Computed values

At the RPBE on rescaled rev-vdW-DF2 geometries level, outward diffusion of Cl at the Co/Si-terminated CoSi2(110) surface (1.2 Cl atoms/nm², from its most stable site up to 2.15 Å deep to that on the surface) (remark: not checked against measurements; metastable, as a structure with a displaced host atom lies over 1 eV lower; a lower route may have been missed; the saddle leads to a state with a displaced host atom; not the effective barrier, as the route passes a lower minimum that would trap the atom) shows an energy of the saddle point relative to the starting site (without zero-point energy) of -0.01 eV.
According to HSE06, vacancy-mediated Fe diffusion on the Ga sublattice in ZB gallium monoarsenide (path: the lowest for long-range travel, charge -3) (remark: the same calculation in r2SCAN missed its lab check) has a migration volume (positive if pressure raises the barrier) of -1.8 Å³, a slope of the migration barrier with tensile biaxial strain in the (001) plane (minimum over orientations) of -25 meV/%, a slope of the migration barrier with tensile biaxial strain in the (001) plane (maximum over orientations) of 75 meV/%, a slope of the migration barrier with tensile strain under uniaxial stress along [110] (minimum over orientations) of -31 meV/% and a slope of the migration barrier with tensile strain under uniaxial stress along [110] (maximum over orientations) of 54 meV/%.
At the HSE06 on r²SCAN geometries level, an extra Rh atom in amorphous Ga2O3 (charge +2, mean over cells) (remark: not checked against measurements; a learned potential made the glass; may be too low, as a lower state was found) shows a barrier to migrate 10 Å from its lowest site of 3.37 eV.
At the PBEsol level, the band of the Hf-Cl stretch of Cl bonded to Hf (one mode per cell) at the reacting site after the step HfCl4 → HfCl3* + Cl* on bare rutile SnO₂(110) (1.3 nm² surface cell) (remark: not checked against measurements; the product may have lower forms; rough, from few k-points) shows an infrared intensity (per cell, summed over both in-plane directions) of 27 km/mol.